Computed values

We ran DFT (r2SCAN) on Bi12NbO20 [No. 197] and found that its Drude plasma energy ħΩ_p is 1.54 eV, its rms Fermi velocity ⟨v_F²⟩^(1/2) is 3.06 ×10⁵ m/s and its bulk resistivity × electron mean free path is 66.7 ×10⁻¹⁶ Ω m².
We ran DFT (r2SCAN) on Sc5ZrPt4 [No. 123] and found that its Drude plasma energy ħΩ_p is 5.19 eV, its rms Fermi velocity ⟨v_F²⟩^(1/2) is 5.60 ×10⁵ m/s, its bulk resistivity × electron mean free path is 11.2 ×10⁻¹⁶ Ω m², its smallest principal plasma frequency is 3.00 eV, its maximum plasma energy ħω_p is 5.99 eV and its resistivity scaling figure of merit ρλ for the best axis is 8.79 ×10⁻¹⁶ Ω m².
We ran DFT (r2SCAN) on EuRu4Sb12 [Im-3] and found that its Drude plasma energy ħΩ_p is 1.66 eV, its rms Fermi velocity ⟨v_F²⟩^(1/2) is 2.12 ×10⁵ m/s, its bulk resistivity × electron mean free path is 44.1 ×10⁻¹⁶ Ω m² and its current spin polarisation P is 0.0 %.
We ran DFT (r2SCAN) on TiPd6Au [P4/mmm] and found that its Drude plasma energy ħΩ_p is 4.37 eV, its rms Fermi velocity ⟨v_F²⟩^(1/2) is 4.09 ×10⁵ m/s, its bulk resistivity × electron mean free path is 12.2 ×10⁻¹⁶ Ω m², its smallest principal plasma frequency is 4.21 eV, its maximum plasma energy ħω_p is 4.45 eV and its resistivity scaling figure of merit ρλ for the best axis is 12.1 ×10⁻¹⁶ Ω m².
When YPt6In [No. 123] is calculated with DFT (r2SCAN), the Drude plasma energy ħΩ_p is 4.40 eV, the rms Fermi velocity ⟨v_F²⟩^(1/2) is 4.05 ×10⁵ m/s, the bulk resistivity × electron mean free path is 11.9 ×10⁻¹⁶ Ω m², the smallest principal plasma frequency is 4.13 eV, the maximum plasma energy ħω_p is 4.53 eV and the resistivity scaling figure of merit ρλ for the best axis is 11.5 ×10⁻¹⁶ Ω m².
We ran DFT (r2SCAN) on FeCoIrZn [F-43m] and found that its Drude plasma energy ħΩ_p is 5.13 eV, its rms Fermi velocity ⟨v_F²⟩^(1/2) is 4.47 ×10⁵ m/s, its bulk resistivity × electron mean free path is 11.5 ×10⁻¹⁶ Ω m² and its current spin polarisation P is 58 %.
When TaNbCrRu [F-43m] is calculated with DFT (r2SCAN), the Drude plasma energy ħΩ_p is 3.95 eV, the rms Fermi velocity ⟨v_F²⟩^(1/2) is 5.33 ×10⁵ m/s and the bulk resistivity × electron mean free path is 18.3 ×10⁻¹⁶ Ω m².
When Ca2Pt5Si2 [P4/mmm] is calculated with DFT (r2SCAN), the Drude plasma energy ħΩ_p is 3.54 eV, the rms Fermi velocity ⟨v_F²⟩^(1/2) is 4.78 ×10⁵ m/s, the bulk resistivity × electron mean free path is 23.4 ×10⁻¹⁶ Ω m², the smallest principal plasma frequency is 3.07 eV, the maximum plasma energy ħω_p is 3.76 eV and the resistivity scaling figure of merit ρλ for the best axis is 21.5 ×10⁻¹⁶ Ω m².
We ran DFT (r2SCAN) on LaNiCu2 [No. 63] and found that its Drude plasma energy ħΩ_p is 3.71 eV, its rms Fermi velocity ⟨v_F²⟩^(1/2) is 4.27 ×10⁵ m/s, its bulk resistivity × electron mean free path is 16.3 ×10⁻¹⁶ Ω m², its smallest principal plasma frequency is 2.74 eV, its maximum plasma energy ħω_p is 4.39 eV and its resistivity scaling figure of merit ρλ for the best axis is 12.1 ×10⁻¹⁶ Ω m².
When Ca2MgAg3Zn4 [No. 115] is calculated with DFT (r2SCAN), the Drude plasma energy ħΩ_p is 5.83 eV, the rms Fermi velocity ⟨v_F²⟩^(1/2) is 7.49 ×10⁵ m/s, the bulk resistivity × electron mean free path is 11.8 ×10⁻¹⁶ Ω m², the smallest principal plasma frequency is 5.01 eV, the maximum plasma energy ħω_p is 6.20 eV and the resistivity scaling figure of merit ρλ for the best axis is 10.5 ×10⁻¹⁶ Ω m².
We ran DFT (r2SCAN) on YCuBC [No. 129] and found that its Drude plasma energy ħΩ_p is 4.11 eV, its rms Fermi velocity ⟨v_F²⟩^(1/2) is 5.93 ×10⁵ m/s, its bulk resistivity × electron mean free path is 18.2 ×10⁻¹⁶ Ω m², its smallest principal plasma frequency is 3.11 eV, its maximum plasma energy ħω_p is 4.52 eV and its resistivity scaling figure of merit ρλ for the best axis is 15.0 ×10⁻¹⁶ Ω m².
When La2Mg4PdAg [Amm2] is calculated with DFT (r2SCAN), the Drude plasma energy ħΩ_p is 3.15 eV, the rms Fermi velocity ⟨v_F²⟩^(1/2) is 4.36 ×10⁵ m/s, the bulk resistivity × electron mean free path is 23.0 ×10⁻¹⁶ Ω m², the smallest principal plasma frequency is 2.57 eV, the maximum plasma energy ħω_p is 3.98 eV and the resistivity scaling figure of merit ρλ for the best axis is 15.0 ×10⁻¹⁶ Ω m².